Computed values

According to PBEsol, B substituting for Ga (site 5 of 5) in Ga5AlAsSb5 (space group Pm) (1 in 20) has a substitution energy of 2.02 eV.

According to WC, Re substituting for Mn in MnAl12 (space group Im-3) (1 in 4) (remark: doubtful: it includes the strain energy of another functional's geometry) has a substitution energy of -0.34 eV.

According to MS0, tin incorporated on the antimony sublattice in Y8Sb3Te4S (space group R-3m) (1 in 6) (remark: doubtful: it includes the strain energy of another functional's geometry) has a substitution energy of 0.61 eV.

According to AM05, beryllium incorporated on the magnesium sublattice in Bi2CdMgLi2 (space group P-4m2) (1 in 4) (remark: doubtful: it includes the strain energy of another functional's geometry) has a substitution energy of 1.55 eV.

At the SevenNet-l3i5 (machine-learned potential) level, zinc incorporated on the cobalt sublattice in D019 Co3Mo (1 in 18) shows a substitution energy of 0.41 eV.

According to LDA, In substituting for Sn (site 2 of 8) in Sn8Si7C (space group Cm) (1 in 24) (remark: doubtful: it includes the strain energy of another functional's geometry) has a substitution energy of 0.44 eV.

According to r2SCAN, tungsten incorporated on the ruthenium sublattice in RuO2 (space group Pa-3) (1 in 8) has a substitution energy of -2.83 eV.

According to r2SCAN, tantalum incorporated on the copper sublattice in rhombohedral CuLaO3 (1 in 8) has a substitution energy of -8.36 eV.

At the r2SCAN level, iridium incorporated on the ruthenium sublattice (site 1 of 2) in Ru3LaBa4O12 (space group R-3m) (1 in 6) (remark: not the ground state; doubtful) shows a substitution energy of 0.76 eV.

According to r2SCAN, germanium incorporated on the silicon sublattice in linzhiite (FeSi2) (1 in 16) has a substitution energy of 0.73 eV.

At the vdW-DF2 level, aluminum incorporated on the cadmium sublattice (site 3 of 6) in ZnCd6STe6 (space group P1) (1 in 12) (remark: doubtful: it includes the strain energy of another functional's geometry) shows a substitution energy of 0.08 eV.

According to r²SCAN+SOC, lutetium incorporated on the titanium sublattice in MoSi2-type PdTi2 (space group I4/mmm) (1 in 18) (remark: doubtful: it includes the strain energy of another functional's geometry) has a substitution energy of 0.53 eV.